First-principles data

FeAu₄, (101) film, about 8 Å thick ({551} on the underlying cubic axes), with Ag for the outermost Au / HSE06 / work function: 4.50 eV
(0001)-oriented V₃Se₄ surface (space group #176), 6.6 Å film / vdW-DF3-opt1 / work function: 4.91 eV